{"compound": "LiYSnWO6", "space_group": "P21", "method": "DFT-r2SCAN", "net spin moment [μB/atom]": 0.00}
{"compound": "cadmium titanium nitride Cd4Ti8N7", "space_group": "P-3m1", "method": "DFT-r2SCAN", "cell volume per atom [Å^3/atom]": 12.2}